First-principles data

Q: What does r²SCAN give for lutetium metaphosphate (LuP3O9) (No. 9) (calculated at 300 K)?
A: The cutoff frequency for 90% of the phonon heat transport is 406 cm⁻¹.

Task: estimate the HSE06 + SOC result for NaZnAs (No. 129).
Answer: Seebeck coefficient along a at zero doping and T = 600 K -421 μV/K, Seebeck coefficient along a at zero doping and T = 900 K -254 μV/K, Seebeck coefficient Sc of the undoped material at 600 K -889 μV/K and Seebeck coefficient Sc of the undoped material at 900 K -616 μV/K